DFT results

| crystal | symmetry | case | method | remark | result |
|---|---|---|---|---|---|
| gas-phase dissociative ionization e⁻ + YCl2(OiPr) → YCl(OiPr)⁺ + Cl + 2 e⁻ | - | - | ωB97M-V//ωB97X-D3(BJ) | not checked against measurements | Eth (thermochemical, 0 K) 11.21 eV |
| dissociation of adsorbed cyclo[CH₂CH₂CH₂CHCH] into cyclo[CH₂CH₂CHCHCH]* and H* on Mo(111) | - | - | r2SCAN+rVV10//rev-vdW-DF2 | the same calculation in rev-vdW-DF2 missed its lab check | Ea from the adsorbed reactant 0.27 eV; transition-state level on the energy profile, with the gas-phase reactant as zero -1.70 eV |
| EtOH adsorbed on fluorinated monoclinic HfO2(-111), with 18.3 F per nm² | - | 0.76 intact molecules per nm² | ωB97M-V//r2SCAN+rVV10 | not checked against measurements; the surface is metastable, as it has a lower form; a bond of the surface opens | adsorption energy, negative when adsorption is favourable -1.45 eV |
| InMe3 adsorbed on Ru(0001), with a quarter layer of O in hcp hollows (2×2) | - | 0.99 intact molecules per nm² | r2SCAN+rVV10 | at best metastable, as a reacted form is lower in r2SCAN+rVV10 | Q_Bader(adsorbate), net -0.01 e; work function change upon adsorption -0.41 eV |
| cubic Y₂O₃ | - | Sr(Y), lattice site of multiplicity 8 and Wyckoff letter a, bonded to 6 O, bond lengths averaging 2.28 Å | HSE | - | distance between Sr and its nearest neighbor O in the +1 charge state 2.35 Å; off-center displacement of Sr (charge state +1) 0.43 Å; distance between Sr and its nearest neighbor O in the 0 charge state 2.41 Å; off-center displacement of Sr (charge state 0) 0.06 Å |
| ordered In₀.₁₂₅Al₀.₈₇₅N | Cm | La(In), ordered alloy, chemical potentials referenced to the elemental phases | HSE | a hybrid suits this metal reservoir poorly; not checked against measurements | E_form (EF at midgap) -0.15 eV; thermodynamically stable charge state at EF = E_VBM + Eg/2 0.00 e; ΔEf(q = +1) with the Fermi energy at the VBM -0.90 eV; ΔEf(q = 0) with the Fermi energy at the VBM -0.15 eV |
| gas-phase reaction TiCl3(NHMe) → TiCl3 + NHMe | - | - | a collision-limit estimate on CCSD(T)//PBE0-D3(BJ) | not checked against measurements | upper limit of log10 k∞ (k∞ in s⁻¹) at 200 °C -17.6; upper limit of log10 k∞ (k∞ in s⁻¹) at 300 °C -11.2; upper limit of log10 k∞ (k∞ in s⁻¹) at 400 °C -6.8 |
| zinc-blende SiGe | F-43m | interstitial F next to interstitial O, an ordered alloy, in its lowest form at each charge | DD-r2SCAN | not checked against measurements | minimum eigenvalue of the elastic dipole tensor P(q = -1), electron chemical potential at the VBM (positive for a defect that expands the host) 2.5 eV; middle principal elastic dipole moment at charge -1, Fermi level at VBM (sign convention: positive expands the crystal) 4.8 eV; P1 in the -1 charge state for EF = Ev (elastic dipole principal values ordered P1 ≥ P2 ≥ P3, positive for dilatation of the crystal) 17.8 eV |
| conversion of Al(N(CH₃)₂)2* and NiCl₂* into Al(N(CH₃)₂)2Cl* and NiCl* on aluminum/nickel-terminated NiAl(110) | - | - | r2SCAN+rVV10//rev-vdW-DF2 | this method puts whole depositions too far uphill | reaction energy with each species adsorbed separately -0.54 eV |
| Cu | Fm-3m | Mg-F pair (Mg on Cu's site and F on Cu's site), 108-site supercell, 4.25 Å apart, on lattice sites 4.37 Å apart, sharing 2 host neighbours | r²SCAN | - | relaxation volume change ΔV_rel on pairing 0.6 Å3; maximum host-atom displacement 0.06 Å; net Bader charge of magnesium 1.53 e; shortest Mg-Cu interatomic distance 2.56 Å; Mg off-site displacement 0.01 Å; net Bader charge of fluorine -0.75 e |
| NiSi | Pnma | W(Si) | optB86b-vdW on r2SCAN geometries | not checked against measurements | E_sol(W), μ_W = E_bulk(W), μ_Si = E_bulk(Si) 3.13 eV |
| a-Si₃N₄ with 4.3 NH₂/nm² and 4.3 NH/nm² | - | reaction N-H* + Ru(PhEt)(Et-chd) → N-Ru(Et-chd)(PhEt·H)* (Ru(PhEt)(Et-chd) = (1-ethyl-1,4-cyclohexadiene)(ethylbenzene)ruthenium) at a full inhibitor layer of acetylacetone (enol) (bound by Hacac + NH2* → C5H7O2* + NH3; 3.4 per nm²), less one molecule per cell,, 10 Pa gas pressure, 1.16 nm² cell | transition-state theory on rev-vdW-DF2//r2SCAN+rVV10 | not checked against measurements; a higher saddle may lie on the way; its edge-sharing tetrahedra may be unusually reactive; one patch of a glass that a learned potential made; the slab has a lower form; with estimated vibrations | decadic logarithm of the rate coefficient in s⁻¹ for reaction out of the adsorbed state at 250 °C -13.5 |